Computed values

Fr$_{2}$HgO$_{2}$ (space group I4/mmm) by r2SCAN -> energy relative to the most stable decomposition products -248 meV atom⁻¹
keithconnite (Pd$_{20}$Te$_{7}$) by r2SCAN -> rigidity modulus 23 GPa, Young's modulus 66 GPa
SrTiO (space group P2/c) by r2SCAN -> volume 17.4 A^3/atom
LuMnCoSi2 (space group P4/nmm) by r2SCAN -> rigidity modulus 98 GPa, Young's modulus 242 GPa
Cu$_{2}$As$_{2}$O$_{7}$ (copper pyroarsenate) (space group Fdd2), transition: Néel by HSE06 fit to orders -> Weiss temperature θ from exchange constants fitted to HSE06 spin-configuration energies -15 K
Co$_{3}$ZnGa$_{3}$ (space group Pmc2$_{1}$) by r2SCAN -> crystallographic density D$_{x}$ 8.34 g/cm^3, energy relative to the most stable decomposition products 19 meV atom⁻¹, E$_{coh}$ per atom 3.60 eV/atom, DOS(E$_{F}$) 0.26 per eV per atom
L12 triiron aluminide (space group Pm-3m) by revTPSS -> volume 11.7 A^3/atom
CaCuP4O12 (space group C2/c) by HSE06 -> computed E$_{g}$^dir 4.15 eV